Computed values

* Al(N(CH<sub>3</sub>)<sub>2</sub>)(CH<sub>3</sub>O) adsorbed on Al-terminated Al<sub>3</sub>Ta(110): rev-vdW-DF2 Bader charge on the adsorbate (net) -0.39 e, work function change upon adsorption at one adsorbate per 1.4 nm² -0.74 eV, highest harmonic vibrational frequency of the adsorbate 3014 cm-1